Compound; Symmetry; Functional; Calculated band gap [eV]
ordered In0.5GaAl0.5O3; Cm; PBE0+D3(BJ)-ATM; 4.30